Calculated properties

crystal  space group  functional  lowest optical phonon at the zone centre (negative if imaginary) [cm⁻¹]
Ta2W2Mo  Cm  EAM (force field)  90.77
monoclinic W2MoGe3Si3  Cm, No. 8  PET-MAD-S 1.6 (machine-learned potential)  149.7
monoclinic ZrTiSeS5  Pm, No. 6  PET-OMAD-S+D3(BJ) (machine-learned potential)  74.44
monoclinic ordered W0.5Mo0.5Si2  C2/m, No. 12  MACE-MPA-0 (machine-learned potential)  110.7
tetragonal RuCoSi2  P4/mmm, No. 123  PET-OMat-S (machine-learned potential)  120.2
monoclinic CuAl5  P2/m, No. 10  PET-MAD-S 1.6 (machine-learned potential)  88.38
rhombohedral PtCu4  R-3m, No. 166  MACE-MPA-0 (machine-learned potential)  54.31
CoNi2  C2/m  PET-OMat-S (machine-learned potential)  116.1